* TiV₂NiSi₂(11-20) slab (R-3m), 7.4 Å film: DFT-LDA N(E) within ~0.2 eV of E_F 1.072 states/eV per atom
* Co (Fm-3m), substitutional rhenium dopant (ReCo), 1 in 27: WC N(E) within ~0.4 eV of E_F 1.306 states/eV per atom, spin polarisation near the Fermi level -41.46 %, M_tot per cell 36.32 μ_B, max. atomic spin moment m_s 1.593 μ_B